{"compound": "L11 PtCu", "space_group": "R-3m, rhombohedral", "system": "neutral Cu-on-Pt antisite defect (CuPt), 32 atoms/cell", "method": "DFT-PBEsol", "mean outward shift of the defect site's first shell of neighbours [Å]": -0.026, "largest shift of a host atom [Å]": 0.030}
{"compound": "ordered Cu2Sb0.5As0.5", "space_group": "P4mm, tetragonal", "system": "neutral Sb monovacancy (VSb), 24 atoms/cell", "method": "DFT-PBEsol", "mean outward shift of the defect site's first shell of neighbours [Å]": -0.070, "largest shift of a host atom [Å]": 0.112}
{"compound": "Rb2PtS2", "space_group": "Immm, orthorhombic", "system": "neutral S-on-Pt antisite defect (SPt), 35 atoms/cell", "method": "DFT-PBE", "mean outward shift of the defect site's first shell of neighbours [Å]": 0.115, "largest shift of a host atom [Å]": 0.118}
{"compound": "ordered Sn0.25Si0.75C", "space_group": "P3m1, trigonal", "system": "neutral Si monovacancy (VSi) (site 2 of 3), 32-atom supercell, -1.5% in-plane biaxial strain, (0001)-oriented in the ordered crystal's frame", "method": "DFT-PBEsol", "mean outward shift of the defect site's first shell of neighbours [Å]": 0.186, "largest shift of a host atom [Å]": 0.318}
{"compound": "InAl4P3As2", "space_group": "Cm, monoclinic", "system": "neutral P monovacancy (VP) (next to 3 Al and 1 In), 30 atoms/cell", "method": "DFT-r2SCAN", "mean outward shift of the defect site's first shell of neighbours [Å]": -0.163, "largest shift of a host atom [Å]": 0.728}
{"compound": "Ti2InC MAX phase", "system": "neutral C monovacancy (VC), 32 atoms/cell", "method": "DFT-PBEsol", "mean outward shift of the defect site's first shell of neighbours [Å]": 0.074, "largest shift of a host atom [Å]": 0.076}
{"compound": "hexagonal La2O2S", "system": "neutral S monovacancy (VS), 30 atoms/cell", "method": "DFT-PBE", "mean outward shift of the defect site's first shell of neighbours [Å]": -0.003, "largest shift of a host atom [Å]": 0.021}
{"compound": "ordered Ge1.5Si1.5N4", "space_group": "Imm2, orthorhombic", "system": "neutral Ge monovacancy (VGe) (4-fold site), 28 atoms/cell", "method": "DFT-PBE", "mean outward shift of the defect site's first shell of neighbours [Å]": 0.235, "largest shift of a host atom [Å]": 0.389}
{"compound": "AuCrS2", "space_group": "R-3m, rhombohedral", "system": "neutral Cr monovacancy (VCr), 32 atoms/cell", "method": "DFT-PBEsol", "mean outward shift of the defect site's first shell of neighbours [Å]": 0.048, "largest shift of a host atom [Å]": 0.240}
{"compound": "CuIn5Se8", "space_group": "F-43m", "system": "neutral Cu-on-Se antisite (next to 1 Cu and 3 In), 28-atom cell", "method": "DFT-r2SCAN", "mean outward shift of the defect site's first shell of neighbours [Å]": 0.021, "largest shift of a host atom [Å]": 0.326}
{"compound": "GaAl3P2As2", "space_group": "P1", "system": "neutral Al-on-Ga antisite, 32-atom cell", "method": "DFT-PBEsol", "mean outward shift of the defect site's first shell of neighbours [Å]": 0.004, "largest shift of a host atom [Å]": 0.008}
{"compound": "wurtzite CdTe", "system": "neutral Te monovacancy (VTe), 36 atoms/cell", "method": "DFT-PBE", "mean outward shift of the defect site's first shell of neighbours [Å]": -0.066, "largest shift of a host atom [Å]": 0.996}
{"compound": "W2Mo2S7Te", "space_group": "P3m1", "system": "neutral Mo vacancy (next to 3 S and 3 Te), 36-atom cell", "method": "r2SCAN+D3(BJ)", "mean outward shift of the defect site's first shell of neighbours [Å]": -0.010, "largest shift of a host atom [Å]": 0.209}
{"compound": "TiSi5C6", "space_group": "P3m1, trigonal", "system": "neutral C monovacancy (VC) (site 5 of 6), 48 atoms/cell", "method": "DFT-PBEsol", "mean outward shift of the defect site's first shell of neighbours [Å]": 0.057, "largest shift of a host atom [Å]": 0.062}
{"compound": "Ga2O3", "space_group": "P-1, triclinic", "system": "neutral Ga monovacancy (VGa) (4-fold site), 30 atoms/cell", "method": "DFT-PBE", "mean outward shift of the defect site's first shell of neighbours [Å]": 0.075, "largest shift of a host atom [Å]": 0.162}
{"compound": "ordered Zr0.5Ti0.5H", "space_group": "P-4m2, tetragonal", "system": "neutral H monovacancy (VH) (next to 4 Ti), 32 atoms/cell", "method": "DFT-PBE", "mean outward shift of the defect site's first shell of neighbours [Å]": -0.081, "largest shift of a host atom [Å]": 0.086}
{"compound": "ScZrCo4", "space_group": "F-43m, cubic", "system": "neutral Sc-on-Co antisite defect (ScCo), 24 atoms/cell", "method": "DFT-PBEsol", "mean outward shift of the defect site's first shell of neighbours [Å]": 0.066, "largest shift of a host atom [Å]": 0.109}
{"compound": "HgZnTe2", "space_group": "P-4m2", "system": "neutral Zn vacancy, 32-atom cell", "method": "DFT-PBE", "mean outward shift of the defect site's first shell of neighbours [Å]": -0.148, "largest shift of a host atom [Å]": 0.161}
{"compound": "monoclinic LiBO2", "system": "neutral O monovacancy (VO) (4-fold site), 32 atoms/cell", "method": "DFT-PBEsol", "mean outward shift of the defect site's first shell of neighbours [Å]": -0.121, "largest shift of a host atom [Å]": 0.125}
{"compound": "ordered Sn0.5Ge0.5O2", "space_group": "Cmmm, orthorhombic", "system": "neutral Ge-on-Sn antisite defect (GeSn), 24 atoms/cell", "method": "DFT-PBEsol", "mean outward shift of the defect site's first shell of neighbours [Å]": -0.104, "largest shift of a host atom [Å]": 0.134}
{"compound": "Zr2AlN MAX phase", "system": "neutral Zr monovacancy (VZr), 32 atoms/cell", "method": "DFT-PBE", "mean outward shift of the defect site's first shell of neighbours [Å]": 0.107, "largest shift of a host atom [Å]": 0.121}
{"compound": "ScAl3O6", "space_group": "R3", "system": "neutral Al vacancy (site 1 of 3), 40-atom cell", "method": "DFT-PBEsol", "mean outward shift of the defect site's first shell of neighbours [Å]": 0.196, "largest shift of a host atom [Å]": 0.257}
{"compound": "Pb4CdSTe4", "space_group": "Cm, monoclinic", "system": "neutral Te-on-Pb antisite defect (TePb) (site 2 of 4), 30 atoms/cell", "method": "DFT-r2SCAN", "mean outward shift of the defect site's first shell of neighbours [Å]": -0.012, "largest shift of a host atom [Å]": 0.610}
{"compound": "SnSi13", "space_group": "Cm, monoclinic", "system": "neutral Sn-on-Si antisite defect (SnSi) (site 4 of 13), 42 atoms/cell", "method": "DFT-PBEsol", "mean outward shift of the defect site's first shell of neighbours [Å]": 0.174, "largest shift of a host atom [Å]": 0.181}
{"compound": "WSiC2", "space_group": "P3m1, trigonal", "system": "neutral Si-on-C antisite defect (SiC) (next to 1 Si and 3 W), 32 atoms/cell", "method": "DFT-PBE", "mean outward shift of the defect site's first shell of neighbours [Å]": 0.345, "largest shift of a host atom [Å]": 0.380}
{"compound": "ordered GaP0.2As0.8", "space_group": "Cm, monoclinic", "system": "neutral Ga monovacancy (VGa) (site 2 of 5), 30 atoms/cell", "method": "DFT-r2SCAN", "mean outward shift of the defect site's first shell of neighbours [Å]": -0.231, "largest shift of a host atom [Å]": 0.238}
{"compound": "wurtzite ZnO", "space_group": "P63mc", "system": "neutral Zn vacancy, 36-atom cell", "method": "DFT-PBE", "mean outward shift of the defect site's first shell of neighbours [Å]": 0.217, "largest shift of a host atom [Å]": 0.278}
{"compound": "GaTa4Se8", "space_group": "F-43m", "system": "neutral Se vacancy (3-fold site), 26-atom cell", "method": "DFT-PBEsol", "mean outward shift of the defect site's first shell of neighbours [Å]": -0.162, "largest shift of a host atom [Å]": 0.166}
{"compound": "Be3Cu", "space_group": "C2/m", "system": "neutral Cu vacancy, 24-atom cell", "method": "DFT (LDA)", "mean outward shift of the defect site's first shell of neighbours [Å]": -0.049, "largest shift of a host atom [Å]": 0.183}
{"compound": "Pt3In5Al", "space_group": "P3m1", "system": "neutral In vacancy (site 2 of 5), 36-atom cell", "method": "DFT-PBEsol", "remark": "doubtful: the result may have an error that comes from the set-up or the analysis", "mean outward shift of the defect site's first shell of neighbours [Å]": -0.049}
{"compound": "Ge3Si4", "space_group": "Cm, monoclinic", "system": "neutral Si monovacancy (VSi) (site 6 of 8), 42 atoms/cell", "method": "DFT (LDA)", "mean outward shift of the defect site's first shell of neighbours [Å]": -0.528, "largest shift of a host atom [Å]": 1.858}
{"compound": "ordered Ag2Se0.5Te0.5", "space_group": "Pc, monoclinic", "system": "neutral Se-on-Te antisite defect (SeTe), 24 atoms/cell", "method": "DFT-PBEsol", "mean outward shift of the defect site's first shell of neighbours [Å]": -0.056, "largest shift of a host atom [Å]": 0.175}